DFT results

CaCd2Sb2(0001) (P-3m1)/Pb2ZrTiO6(110) (I4mm) [perovskite (100)] stack by r²SCAN+rVV10 => W_sep 0.81 J m-2, shortest nearest-neighbour distance across the interface 2.32 Å, interface dipole barrier 0.83 eV
Ca(100) (Fm-3m)/CaSe(100) (Fm-3m) stack by r²SCAN+rVV10 (remark: this method failed a lab check: work of separation) => W_sep 0.49 J m-2
AlAs(100) (F-43m)/SrBi2Ta2O9(100) (Cmc21) stack by r²SCAN+rVV10 => W_sep 2.92 J m-2, shortest nearest-neighbour distance across the interface 1.75 Å, interface dipole barrier 0.65 eV
PdSe(001) (P42/mbc)/MgSiAs2(001) (I-42d) stack by r²SCAN+rVV10 => W_sep 1.49 J m-2, shortest nearest-neighbour distance across the interface 2.30 Å, interface dipole barrier 0.25 eV